Simulation summary

Task: estimate the HSE06 result for a V_O–H complex near the o-HfO2(100)/a-SiO2 interface (in o-HfO2, 0.7 Å away from interface 1) (remark: one site in one model; not checked against measurements).
Answer: binding energy (positive if bound) relative to interstitial H 6.1 Å into the orthorhombic HfO2 (Fermi level at the CBM of orthorhombic HfO2) -0.03 eV